Calculated properties

TiPtGa (P63/mmc)
functional: r2SCAN
largest local moment: 0.42 Bohr magnetons
volume magnetization μ0M: 0.00 T
unsigned degree of spin polarisation at EF: 0.0 %
ferromagnetic stabilization energy relative to the lowest competing magnetic order: -5 meV per magnetic atom